Computed values

Sr4BrCl7 [Pm]
functional: DFT (PBEsol)
average volume per atom: 30 A^3/atom

ordered Cd0.5Zn0.5GeBi2 [I-4]
functional: r2SCAN meta-GGA
average volume per atom: 33 A^3/atom

GaGeO3 [P-31m], uniaxial strain ε = -2.4% along [11-20]
functional: SevenNet-0 (machine-learned potential)
average volume per atom: 13 A^3/atom

Ti2ZrTa3N6 [P4/mmm]
functional: DFT (PBEsol)
average volume per atom: 10 A^3/atom